Calculated properties

DFT (r2SCAN) run on CFTSe (I-42m) finished: u_rms,∥c(Se, 298 K) = 0.101 Å, √⟨u_⊥c²⟩ of Se at 298 K = 0.106 Å
DFT (r2SCAN) run on BaBe2B2O6 (Fddd), at 600 K finished: 50% quantile of the κL-weighted phonon frequency distribution = 93 cm-1, 90% quantile of the κL-weighted phonon frequency distribution = 601 cm-1
DFT (r2SCAN) run on yttrium oxyfluoride (P21/c) (remark: without LO-TO splitting) finished: ω_max(Γ) = 611 cm-1
r2SCAN with spin–orbit coupling run on C8H16Au2N8Zn (C2/m), p-type carriers finished: peak relaxation-time-normalized power factor at 300 K = 27 ×10¹⁰ W/(m K² s), peak relaxation-time-normalized power factor at 600 K = 39 ×10¹⁰ W/(m K² s), peak relaxation-time-normalized power factor at 900 K = 45 ×10¹⁰ W/(m K² s)
r2SCAN+U run on BaCo2Sn2O7 (C2/m), at 300 K finished: phonon frequency below which 50% of the heat is carried for a grain size of 100 nm = 92 cm-1, phonon frequency below which 90% of the heat is carried for a grain size of 100 nm = 312 cm-1
r2SCAN+rVV10 run on PdSiSeS2 (C2/m) finished: one-dimensional r.m.s. amplitude of vibration of palladium atoms at 0 K = 0.039 Å, one-dimensional r.m.s. amplitude of vibration of silicon atoms at 0 K = 0.050 Å, one-dimensional r.m.s. amplitude of vibration of selenium atoms at 0 K = 0.043 Å, one-dimensional r.m.s. amplitude of vibration of sulfur atoms at 0 K = 0.053 Å
r2SCAN+rVV10 run on Zn4TeSe3 (P-43m) finished: one-dimensional r.m.s. amplitude of vibration of zinc atoms at 0 K = 0.049 Å, one-dimensional r.m.s. amplitude of vibration of tellurium atoms at 0 K = 0.038 Å, one-dimensional r.m.s. amplitude of vibration of selenium atoms at 0 K = 0.042 Å
DFT (r2SCAN) run on Ir2Si (Pnma) finished: Ir rms displacement from equilibrium along a, ⟨u_a²⟩^(1/2), at 298 K = 0.057 Å, u_rms(Ir) along b at 298 K = 0.056 Å, u_rms,∥c(Ir, 298 K) = 0.058 Å, Si rms displacement from equilibrium along a, ⟨u_a²⟩^(1/2), at 298 K = 0.070 Å, u_rms(Si) along b at 298 K = 0.061 Å, u_rms,∥c(Si, 298 K) = 0.067 Å
DFT (r2SCAN) run on GaMo2C MAX phase, Mo 3d XPS peak, reference: molybdenum, in space group 229 finished: core-electron binding energy (CEBE) measured from the Fermi level = 227.96 eV, chemical shift of the core level = 0.06 eV, initial-state core-level shift = 0.29 eV, screening contribution to the core-level shift = -0.23 eV
DFT (r2SCAN) run on BiTa3(PO4)6 (R3) finished: frequency of the most intense Raman mode = 1259 cm-1, area percentage of the strongest Raman peak = 19, Raman efficiency (strongest line) = 110 ×10⁻⁹ per cm per sr, spectrally integrated Raman efficiency (all bands) = 590 ×10⁻⁹ per cm per sr, ⟨ε∞⟩ = 3.15
r2SCAN with spin–orbit coupling run on C2H3KN8O2 (P-1), electrons as charge carriers finished: S at carrier concentration 1e+18 cm⁻³ and T = 900 K = -742 uV/K, S at carrier concentration 1e+19 cm⁻³ and T = 900 K = -544 uV/K, S at carrier concentration 1e+20 cm⁻³ and T = 900 K = -346 uV/K, S at carrier concentration 1e+21 cm⁻³ and T = 900 K = -146 uV/K
DFT (r2SCAN) run on GaLa2SbO7 (Imma) finished: electronic dielectric constant = 4.27, ε_ionic = 14.9, refr. index = 2.07, birefringence Δn = 0.031, sub-bandgap reflectance = 0.121, optical polarizability = 18.2 Å³ per formula unit